Simulation summary

Calculations on one NH3 molecule in amorphous SiO2 of ordinary density, built by bond switching (at one cell's bottleneck, in a ring of 7 Si and 7 O atoms, centred 2.23 Å from the nearest atom of the undisturbed glass, closest contact H to O 1.87 Å) with transition-state theory on r2SCAN+rVV10 (remark: not checked against measurements; the glass is a bond-switching model; may hold only below about 10^1 Pa; a lower path may be missing; uncertain by an order of magnitude or more; a real film may be far more permeable) yield a decimal logarithm of the permeability P (mol m⁻¹ s⁻¹ Pa⁻¹) of that simulation cell in the dilute-gas limit at 25 °C of -23.7.